compound  symmetry  observed  theory  result
NaMg2Si3O8(OH)  P-1  -  r2SCAN  density 3.04 g/cm3; E_hull (compound itself excluded from the hull) 14 meV atom⁻¹; E_coh 5.68 eV per atom
CaPd2Sb  Pnma  -  r2SCAN  density 7.38 g/cm3; E_hull (compound itself excluded from the hull) -2 meV atom⁻¹; E_coh 4.04 eV per atom; DOS at the Fermi level 0.30 per eV per atom
BaGd2PtO5  P4/mbm  -  r2SCAN  density 9.31 g/cm3; E_hull (compound itself excluded from the hull) -16 meV atom⁻¹; E_coh 6.21 eV per atom
BaGeTeO6  P-6c2  -  r2SCAN  density 5.46 g/cm3; E_hull (compound itself excluded from the hull) -58 meV atom⁻¹; E_coh 4.77 eV per atom
La4OsSi5O18  P1  -  r2SCAN  density 4.72 g/cm3; E_hull (compound itself excluded from the hull) 143 meV atom⁻¹; E_coh 6.55 eV per atom
Ni2SbTe  P-6m2  -  r2SCAN  density 8.60 g/cm3; E_hull (compound itself excluded from the hull) 42 meV atom⁻¹; E_coh 3.73 eV per atom; DOS at the Fermi level 0.59 per eV per atom
BaCa2Cl6  P-31m  -  r2SCAN+rVV10  density 2.56 g/cm3; E_hull (compound itself excluded from the hull) 47 meV atom⁻¹; E_coh 4.45 eV per atom
Y3Ni2Ga9  Immm  -  r2SCAN  density 6.91 g/cm3; E_hull (compound itself excluded from the hull) 30 meV atom⁻¹; E_coh 3.99 eV per atom; DOS at the Fermi level 0.30 per eV per atom
Hf3GaC  Pm-3m  -  r2SCAN  density 11.80 g/cm3; E_hull (compound itself excluded from the hull) 233 meV atom⁻¹; E_coh 6.45 eV per atom; DOS at the Fermi level 0.40 per eV per atom
BaGa2As2  P2/m  BaGa2As2 (phase not stated): density 5.53 g/cm³ (200 K, calculated from X-ray cell)  r2SCAN+rVV10  density 5.53 g/cm3; E_hull (compound itself excluded from the hull) 24 meV atom⁻¹; E_coh 3.67 eV per atom
BaReN3  C2/c  -  r2SCAN  density 6.44 g/cm3; E_hull (compound itself excluded from the hull) 20 meV atom⁻¹; E_coh 5.47 eV per atom
Ni5Zn2Sb  Cmmm  -  r2SCAN  density 9.23 g/cm3; E_hull (compound itself excluded from the hull) 68 meV atom⁻¹; E_coh 3.72 eV per atom; DOS at the Fermi level 0.65 per eV per atom